MoP [P-6m2], Cu on Mo's site, rich limits set by the pure elements or spontaneous vacancies, ignoring other compounds by optB86b-vdW on r2SCAN geometries (remark: not checked against measurements) => dissolution energy of Cu from bulk Cu (Mo-rich) 2.36 eV, dissolution energy of Cu from bulk Cu (P-rich) 0.99 eV
wet-etch step in which HF in water breaks the Ge-Si bond of the SiGe cluster model Ge(SiH3)2F-SiH3, associative pathway, 3 additional explicit waters, etchant concentration 1 mol/L by PBE0-D3(BJ)/SMD//B3LYP-D4 (remark: this method missed its lab check; in ωB97M-V/SMD it lies below a neighboring minimum, so is no barrier from that side) => ΔG‡(TS1) vs. separated reactants (Ge–F formation + H transfer, 25 °C) 35.4 kJ/mol
CoSi2 [Fm-3m, No. 225], interstitial copper atom by LAK + defect scattering theory (remark: not checked against measurements) => residual resistivity increase per at.% of defects, dilute limit 8.25 μΩ cm per at.%
gas-phase ligand exchange Ir(acac)(CO)2 + AlI3 → IrI(CO)2 + Al(acac)I2, acac: acetylacetonate by transition-state theory with Eckart tunneling on PW6B95-D3(BJ)//ωB97X-D3(BJ) (remark: not checked against measurements; in ωB97M-V at 300 °C it's limited by collisions, so only an upper bound; one step's saddle wasn't found in DFT; overstated, as the saddle lies below the reactants) => log10 k_HPL at 100 °C (k in cm³/molecule/s) -9.8, log10 k_HPL at 200 °C (k in cm³/molecule/s) -9.7, log10 k_HPL at 300 °C (k in cm³/molecule/s) -9.7, log10 k_HPL at 400 °C (k in cm³/molecule/s) -10.0
oxygen atom at a regular site near the amorphous HfO2/amorphous In3GaZn2O8 interface, 1.7 Å into the amorphous In3GaZn2O8 from interface 1, total charge +1, reaction: O-H → H on another O, sought towards the channel's middle by HSE06 + transition-state theory with a kT/h prefactor (remark: one path at one site in one model; not checked against measurements) => log10 of the ZPE-corrected forward rate constant in s⁻¹ at 125 °C 4.5, log10 of the ZPE-corrected forward rate constant in s⁻¹ at 400 °C 8.2
gaseous CH3C(CH2)CCH, 10 Pa in N2 carrier gas at 100 Pa by unimolecular rate theory on CCSD(T)//PBE0-D3(BJ) (remark: the same calculation in ωB97M-V missed its lab check on main-group rates; faster routes may be missing) => log10 of an upper bound on the total one-step unimolecular decomposition rate in s⁻¹ at 100 °C -34.8, log10 of an upper bound on the total one-step unimolecular decomposition rate in s⁻¹ at 200 °C -23.4, log10 of an upper bound on the total one-step unimolecular decomposition rate in s⁻¹ at 300 °C -16.0, log10 of an upper bound on the total one-step unimolecular decomposition rate in s⁻¹ at 400 °C -10.8, lower bound on decomposition temperature T_dec, defined by a total one-step unimolecular rate of 0.01 s⁻¹ 685 °C
hydroxylated wurtzite ZnO(0001), with 5.6 bridging OH per nm², adsorbed product of the step O-InMe2* + H2O → O-InMe(OH)* + CH4 (earlier: InMe3 binds at O-H and loses Me as CH4), coverage 0.92 per nm² by r2SCAN on r2SCAN+rVV10 geometries (remark: the slab has an unscreened polarization field; the product may have lower forms) => vacuum-level shift upon adsorption (vs. the adsorbate-free surface) 0.75 eV
hydroxylated (0001) face of La2O3 in the hexagonal phase with an areal density of 10.0 OH per nm², band of the O-H stretch of weakly hydrogen-bonded OH bonded to three La (one mode per cell), simulation cell of 1.2 nm² by PBEsol (remark: such values missed their lab check in r2SCAN+rVV10; one of several forms of this termination) => harmonic frequency 3501 1/cm
splitting of adsorbed SiH3Cl into adsorbed SiH3 and one chlorine adatom on the silicon-terminated (10-11) plane of hexagonal MoSi2 by harmonic transition-state theory on r2SCAN+rVV10//rev-vdW-DF2 (remark: the same calculation in rev-vdW-DF2 missed its lab check on barriers; the saddle is mainly another motion than the bond's breaking; further bonds break past the saddle) => log10 of the forward rate constant in s⁻¹ at 200 °C 9.6, log10 of the forward rate constant in s⁻¹ at 300 °C 9.9, log10 of the forward rate constant in s⁻¹ at 400 °C 10.2, log₁₀(k_−1/s⁻¹), reverse step, per site with θ = 1 for each reacting adsorbate, T = 300 °C 0.4, log10 of the reaction probability per gas-surface collision at 300 °C -2.3
gaseous ZrCl2(NMe2)2, name: dichlorobis(dimethylamido)zirconium by binary-encounter-Bethe (BEB) theory on Hartree-Fock orbitals with an ωB97M-V threshold (remark: not checked against measurements; Hartree-Fock's electronic state may differ from DFT's) => total ionisation cross section σ_ion for 70 eV electrons 24.8 Å², total ionisation cross section σ_ion for 100 eV electrons 24.2 Å², total ionisation cross section σ_ion for 200 eV electrons 19.3 Å², total ionisation cross section σ_ion for 500 eV electrons 11.3 Å², total ionisation cross section σ_ion for 1000 eV electrons 6.86 Å²
amorphous Al2O3, reaction Al-O + HF → Al-F + H-O of one molecule with one Al-O bond, at one 1.91 Å bond picked as typical, with the attacked Al bonded to 5 O, and the leaving O to 4 Al at angles of 91°, 92° and 156° to the bond by rev-vdW-DF2 on r2SCAN+rVV10 geometries (remark: the same calculation in r2SCAN+rVV10 missed its lab check on reaction energies; a learned potential made the glass; the search is unsure in glasses with a metal; the molecule splits at another bond first; the attacked bond doesn't fully break) => ΔrE relative to the infinitely separated molecule and glass, negative if exoergic 0.45 eV
the gas-phase dissociative electron attachment e⁻ + RuClBr → RuBr + Cl⁻ by CCSD(T)//ωB97X-D3(BJ) (remark: not checked against measurements) => thermodynamic threshold energy at 0 K 0.43 eV
EtCpH adsorbed on Ru(10-15), EtCpH: 1-ethylcyclopentadiene by detailed balance with unit sticking on rev-vdW-DF2 (remark: this method missed its lab check on binding energies) => base-10 logarithm of the desorption rate constant in s⁻¹ at 200 °C -13.5, base-10 logarithm of the desorption rate constant in s⁻¹ at 300 °C -7.9, base-10 logarithm of the desorption rate constant in s⁻¹ at 400 °C -4.0
(111) surface of silicon with one H atop every top-layer Si atom, etch step (*Si)2SiBr2 + Br(g) → (*Si)SiBr3 + *Si• (Br• breaking the Si-Si back bond; once the site has reacted with 1 HBr), cell area 1.15 nm² by RPBE//r2SCAN+rVV10 (remark: r2SCAN+rVV10 missed its lab check on barriers; its electronic state is in doubt; semilocal DFT tends to lower or remove radicals' barriers; the path was followed in a higher electronic state; the saddle covers only a later part of the step) => transition-state energy relative to the initial state of the path -0.01 eV, largest cumulative energy rise between any state and a later one on the reaction pathway 0.00 eV
amorphous SiO2 with 4.1 OH/nm², tricarbonyl(trimethylenemethane)ruthenium adsorbed on a full inhibitor layer of acetic acid (bound by AcOH + OH* → C2H3O2* + H2O; 3.4 per nm²), in-plane cell area 1.45 nm², pressure of the gas 10 Pa by transition-state theory on ωB97M-V//r2SCAN+rVV10 (remark: not checked against measurements; one patch of a glass that a learned potential made; the slab has a lower form; with estimated vibrations) => log10(θ) at adsorption-desorption equilibrium for the intact molecule, 250 °C, reactions ignored -8.1
a-In–Ga–Zn–O with cation ratio In:Ga:Zn = 1:1:4, In atom (bonded to 6 O; to 5 O without the defect; 2.64 Å from the defect) at interstitial H (charge -1; as a hydroxyl; nearest metals Zn at 2.3 Å, In at 2.6 Å, Ga at 2.7 Å, In at 2.8 Å and Ga at 2.8 Å) by r2SCAN (remark: not checked against measurements; a learned potential made the glass; it may ionize in a larger cell; metals trap two of the electrons, and in HSE06 such forms are almost never as stable as charge +1; without the cell's charged background, about 0.2 eV higher per unit of positive charge; with the core hole its sign may differ) => initial-state In 1s core-level binding energy shift relative to the In average in the defect-free film -0.17 eV, initial-state indium 1s core-electron binding energy minus that of the same atom without the defect -0.34 eV